amorphous phase of InGaZnO4 (270 K/ps quench), O atom (bonded to 1 Ga and 3 Zn at 1.88 to 2.11 Å), defect-free, melt-quenched sample 8 / LAK on r2SCAN geometries (remark: such values missed their lab check; a learned potential made the glass) / oxygen-17 quadrupolar coupling C_Q: -1.59 MHz
slab model of the monoclinic HfO2 (110) surface (P21/c, free-standing, 8 cation layers), surface oxygen replaced by fluorine (2 F per O), 3 O exchanged per side per 38 Å² / r2SCAN+rVV10 (remark: not checked against measurements) / average bond length d_avg of F at the surface (cation coordination number 1): 1.88 angstrom / average Bader charge of surface F bonded to 1 cation: -0.65 e / avg. bond length of surface F (CN = 2): 2.14 angstrom / average q_Bader of surface F bound to 2 cations: -0.75 e / avg. bond length of surface O (CN = 3): 2.07 angstrom / average q_Bader of surface O bound to 3 cations: -1.27 e
AlCl3 adsorbed on bare Cu(110), coverage 0.93 per nm², intact / rev-vdW-DF2 / shortest Al-Cu bond length between adsorbate and surface: 2.54 angstrom
Sr-site-substituted SrTiO3 in the perovskite structure (1 Zn per 8 f.u.), stress-free, space group Amm2, pseudocubic axes a ≤ b ≤ c, single domain at 0 K and fixed strain / LDA (remark: the same calculation in r2SCAN+rVV10 missed its lab check; the cell is polar, so this may be a frozen ferroelectric's response; omits the quantum motion that keeps real SrTiO3 non-polar) / lowest principal static dielectric constant: 39.6 / intermediate principal value of the static permittivity tensor: 65.7 / static relative permittivity ε_r (maximum principal value): 141
isolated Ni⁰–Cs⁰ atom pair, lowest electronic state obtained, classical binary collision, repulsive part of the potential only, energy in the centre-of-mass frame / scalar-relativistic PBE0 (remark: not checked against measurements) / transport cross-section σ_tr at E = 100 eV: 4.26 Å² / transport cross-section σ_tr at E = 300 eV: 2.77 Å² / transport cross-section σ_tr at E = 1000 eV: 1.56 Å² / transport cross-section σ_tr at E = 3000 eV: 0.827 Å²
V_Sn in free-standing monolayer SnO / HSE06 / most positive stable charge state: 1 e / minimum stable defect charge q_min: -2 e
alpha-quartz SiO2 (P3221), Mg on Si's site, charge -1, spin 1/2, about C1 symmetry, nucleus: O with 1 Si at 1.65 Å and 1 Mg at 2.01 Å, with the most spin / PBEsol on HSE06 geometries (remark: HSE06, which gave the structure, may spread the hole too far) / a_iso(¹⁷O): -16.9 MHz / ¹⁷O axial hyperfine parameter b with A∥ = a + 2b: -73.8 MHz / C_Q(¹⁷O): -7.22 MHz / spin-up minus spin-down electron count in the atom's Voronoi cell: 0.503 electrons
cubic boron arsenide, zinc atom occupying a boron lattice site, charge -1, defect conc. 1E20 cm-3, w/o free-carrier scattering / r2SCAN + T-matrix and Boltzmann transport (remark: this method missed its lab check on dopants that give free carriers) / lattice thermal conductivity κ_L at 200 K: 212 W/m-K / lattice thermal conductivity κ_L at 400 K: 133 W/m-K / lattice thermal conductivity κ_L at 600 K: 104 W/m-K